Simulation summary

Q: What does r2SCAN+rVV10 give for Ag replacing Mo in alpha-molybdenum ditelluride?
A: The Bader charge on Ag for defect charge state q = +1 is 0.03 e, the Bader charge on Ag for defect charge state q = 0 is 0.04 e, the Bader charge on Ag for defect charge state q = -1 is 0.07 e and the Bader charge on Ag for defect charge state q = -2 is 0.04 e.

Q: What does r2SCAN give for Ag replacing Nb in ferroelectric lithium niobate?
A: The Bader charge on Ag for defect charge state q = -4 is 0.78 e.

Q: What does r2SCAN+rVV10 give for Ag replacing Cd in ordered Mg0.75Cd0.25Te in P-43m (ordered alloy)?
A: The Bader charge on Ag for defect charge state q = -1 is 0.14 e.

Q: What does r2SCAN give for Ag on Ga's site in Ga7AlAs8 in F-43m (an ordered alloy, on the 24g site with 4 As neighbours at a mean 2.46 Å)?
A: The Bader charge on Ag for defect charge state q = 0 is 0.10 e, the Bader charge on Ag for defect charge state q = -1 is 0.08 e and the Bader charge on Ag for defect charge state q = -2 is 0.05 e.

Q: What does r2SCAN give for Ag replacing Li in ferroelectric lithium tantalate?
A: The Bader charge on Ag for defect charge state q = +4 is 1.55 e, the Bader charge on Ag for defect charge state q = +3 is 1.39 e, the Bader charge on Ag for defect charge state q = +2 is 1.23 e, the Bader charge on Ag for defect charge state q = +1 is 1.01 e and the Bader charge on Ag for defect charge state q = 0 is 0.68 e.

Task: estimate the r2SCAN result for the Ag interstitial in boron carbide in Cm (remark: the guest may have taken a host atom's site).
Answer: Bader charge on Ag for defect charge state q = -2 0.44 e and Bader charge on Ag for defect charge state q = -3 0.35 e

Task: estimate the r2SCAN result for Ag replacing Ga in luzonite Ga0.75Al0.25As in P-43m (ordered alloy) (remark: this charge state isn't settled).
Answer: Bader charge on Ag for defect charge state q = 0 0.11 e

Q: What does r2SCAN+rVV10 give for Ag replacing Ga in zinc-blende gallium antimonide (remark: this charge state isn't settled)?
A: The Bader charge on Ag for defect charge state q = 0 is -0.18 e.